Computed values

amorphous HfO2 after Br-for-OH substitution at 3.3 nm⁻², from an initial OH coverage of 6.7 nm⁻², reaction OH(surface) + HBr(g) → Br(surface) + H2O(g), 1.20 nm² supercell | rev-vdW-DF2//r2SCAN+rVV10 (remark: not checked against measurements; a rebuilt layer, which a real surface needn't reach; one patch of a glass that a learned potential made) | mean reaction energy (from zero up to this coverage): -0.41 eV | mean reaction energy (from 1.7 per nm² up to this coverage): -0.28 eV
the reaction Hf(N(CH3)2)(NH3)* → Hf(N(CH3)2)* + NH3* on Hf/N-terminated HfN(100) | harmonic transition-state theory on rev-vdW-DF2 (remark: this method missed its lab check on barriers; the program warned about an electronic state) | log10 of the forward rate constant in s⁻¹ (200 °C): 2.9 | log10 of the forward rate constant in s⁻¹ (300 °C): 4.5 | log10 of the forward rate constant in s⁻¹ (400 °C): 5.7 | log10 of the backward rate constant in s⁻¹ (300 °C, per site at unit coverages): 6.0
wurtzite-structure BeO with 8.33% of its cation sites occupied by Mg, zero external stress, random alloy modelled by one Be44Mg4O48 SQS, no domain walls | HSE06 (remark: not checked against measurements) | piezoelectric constant e33: 0.66 C/m² | piezoelectric constant e31: -0.28 C/m² | piezoelectric constant e15: -0.08 C/m² | piezoelectric constant e31,f of a clamped film: -0.45 C/m²
OH-terminated α-cristobalite SiO2(101) bearing 4.9 single Si–OH groups per square nanometer, Cl atom (in Cl2HHfS; bonded to Hf; one of 2 alike) of the adsorbed product of the step O-HfCl3* + H2S → O-HfCl2(SH)* + HCl (earlier: HfCl4 binds at O-H and loses Cl as HCl), coverage = 0.61/nm2 | PBEsol ΔSCF on r2SCAN+rVV10 geometries (remark: its lab check passed, but had no case like this; the product may have lower forms) | core-level Cl 2p3/2 binding energy (from the vacuum level of the adsorbate-free surface, calibrated to one measured line): 204.67 eV